Computed values

We ran DFT-PBEsol on a neutral vacancy on the Co sublattice (V(Co)) in PtCoF6 (space group #163) (relative to the pure elements, supercell of 48 atoms) and found that its defect formation energy is 2.76 eV.
We ran DFT-PBEsol on an Al atom occupying a Fe lattice site (Al(Fe)) (next to 8 Fe) in NiPtCo2Fe6 (space group #99) (3.33% Al doping) and found that its lattice constant a is 2.717 Å, its lattice constant c is 15.66 Å, its mean distance from the doped site to its 8 nearest neighbours is 2.475 Å and its change in volume per atom is 0.279 %.
We ran DFT-PBEsol on ZnZrHfMg (space group #99) and found that its lowest optical phonon at the zone centre (negative if imaginary) is 90.50 cm⁻¹.
We ran HSE12 on an Al2InP2Sb(11-20) slab (space group #156) (film thickness 6.1 Å) (remark: doubtful: this k-mesh is coarse for a metal) and found that its ionization potential is 5.47 eV.
We ran DFT (LDA) on a neutral vacancy on the Se sublattice (V(Se)) in a sheet of SiSbSe3 (30-atom simulation cell) (remark: doubtful) and found that its electron affinity is 4.50 eV.
When a neutral vacancy on the Te sublattice (V(Te)) (site 1 of 2) in Pd3RhTe6 (space group #146) (relative to the pure elements, supercell of 30 atoms) is calculated with PET-OMAD-S (machine-learned potential), the defect formation energy is 1.68 eV.
When a neutral vacancy on the Zr sublattice (V(Zr)) (site 1 of 2) in Pt4Zr3Sb4 (space group #121) (33-atom simulation cell) is calculated with DFT-r2SCAN, the mean outward shift of the defect site's first shell of neighbours is 0.001 Å and the largest shift of a host atom is 0.061 Å.
When SnGe5 (space group Pmm2) is calculated with DFT-r2SCAN, the density of states within about 0.4 eV of the Fermi level is 0.039 states/eV per atom.